[DFT-r2SCAN] indium phosphide (InP) (space group #216), ordered N-for-P substitution (1 per 8 P sites), neutral In8P7N supercell, space group F-43m: average lattice parameter a referred to the host unit cell = 5.794 Å